Computed values

crystal & symmetry & system & functional & result \\
\hline
tetragonal RbNa2NiO2 & I4/mmm, tetragonal & (100) slab, 9.3 Å thick & HISS & theoretical energy gap 2.1 eV \\
orthorhombic Sr4BiSbO & Cmcm, orthorhombic & - & MS-PBEl & electron effective mass 0.22 m₀ \\
monoclinic Hf8CN7 & P2/m, monoclinic & neutral native nitrogen interstitial (N_i), 32-site supercell & AM05 & density of states N(E) averaged over approximately E_F ± 0.4 eV 0.219 states/eV per atom \\
tetragonal TaGeSb & P4/nmm, tetragonal & (100) slab, 5.6 Å thick & r²SCAN & density of states N(E) averaged over approximately E_F ± 0.2 eV 0.828 states/eV per atom \\